Calculated properties

| crystal | symmetry | method | 11 component of the elastic stiffness tensor in Voigt notation [GPa] | 12 component of the elastic stiffness tensor in Voigt notation [GPa] | 13 component of the elastic stiffness tensor in Voigt notation [GPa] | 33 component of the elastic stiffness tensor in Voigt notation [GPa] | 44 component of the elastic stiffness tensor in Voigt notation [GPa] | 14 component of the elastic stiffness tensor in Voigt notation [GPa] |
|---|---|---|---|---|---|---|---|---|
| Ba6Re2ON6 | R-3 | r²SCAN | 113 | 50.7 | 31.7 | 78.0 | 22.4 | 4.2 |